| Formula | Symmetry | Theory | Remark | Alloy formation enthalpy from the R3 parent compounds ScInAl2O6 and ScInGa2O6 [meV per atom] |
|---|---|---|---|---|
| rhombohedral Sc2In2AlGa3O12 | R3, #146 | DFT-LDA | doubtful: it includes the strain energy of another functional's geometry | 4.503 |